First-principles data

Crystal	Space group	Case	Method	Remark	Result
YSc2Al3N6	Amm2	-	DFT-PBE	doubtful: it includes the strain energy of another functional's geometry	enthalpy of formation -1.3 eV per atom
H2ZnO2	-	sheet, +2% biaxial strain in its plane	PET-OMat-S (machine-learned potential)	-	lowest zone-center optical phonon frequency (negative if imaginary) 202.6 cm⁻¹
ordered Ga$_{0.5}$Al$_{0.5}$P$_{0.5}$Sb$_{0.5}$	Pmm2	+1% biaxial strain in the (010) plane	PET-OMat-S+D3(BJ) (machine-learned potential)	-	cell volume per atom 25 Å³ per atom
LiBiZr2Se6	Pmm2	at 0.5 GPa	PBE0	-	calculated smallest direct gap 2.427 eV
O$_{2}$Si	C2/c	+1.6% uniaxial strain along [001], other dimensions held	PW91	doubtful	harmonic mean of the directional hole effective masses 2.381 mₑ
L12 Co$_{3}$Ta	Pm-3m	-1.5% biaxial strain in the (111) plane	DFT-PBEsol	-	electronic DOS in a window of about ±0.2 eV centered on the Fermi energy 0.956 states/eV per atom; mean Fermi speed 2.601 10⁵ m/s; ⟨σ$_{∥}$⟩ (tension positive) -9.625 GPa
VW$_{2}$MoSe$_{8}$ (vanadium tungsten molybdenum selenide)	P3m1	-	DFT (LDA)	doubtful: it includes the strain energy of another functional's geometry	enthalpy of formation -0.7 eV per atom
ScTaO$_{4}$ (scandium tantalum oxide)	I4$_{1}$md	-	DFT-HSE06	-	calculated energy gap 4.8 eV
cubic BiLi$_{3}$	-	+2.4% biaxial strain in the (001) plane	DFT-r2SCAN	-	cell volume per atom 19 Å³ per atom
K3NiFeO4	Cmcm	-	DFT-r2SCAN	-	maximum spin magnetic moment on a single atom 2.720 Bohr magnetons
TaLi$_{2}$ intermetallic	Cmmm	-	MACE-MPA-0 (machine-learned potential)	-	enthalpy of formation 0.4 eV per atom
CGe$_{7}$	Amm2	-	PBE+SOC	-	calculated energy gap 0.0 eV